Calculated properties

Formula  Symmetry  Case  Method  Result
triclinic AgZn3GaS5  P1, No. 1  (012) facet  DFT-r2SCAN  surface energy 0.5 J/m2
LaZnGa  P63/mmc  -  DFT-r2SCAN  bulk modulus 66 GPa
monoclinic MgZn2Se3  Cc, No. 9  -  r²SCAN+rVV10  volume 24 Å³/atom
Ca2Ge3O8  C2/m  -  DFT-r2SCAN  elongation of the equilibrium shape 1.314; flatness of the equilibrium shape 1.02; share of the equilibrium shape on its main form of face 37 %; mean surface energy of the equilibrium shape 0.95 J/m²; formation energy of a 5 nm particle -2.274 eV per atom; sphericity of the equilibrium shape 0.92
sulvanite-type Cu3TaTe4  -  (110) facet  r²SCAN+rVV10  surface energy 0.7 J/m2
monoclinic In7SnV8O28  C2, No. 5  -  r²SCAN+U  shear modulus 43 GPa; Young's modulus 116 GPa
TaNbS4  Pm  -  vdW-DF3-opt2  volume 19 Å³/atom
α-P4S3  Pnma  (112) surface  r²SCAN+rVV10  surface energy 0.1 J/m2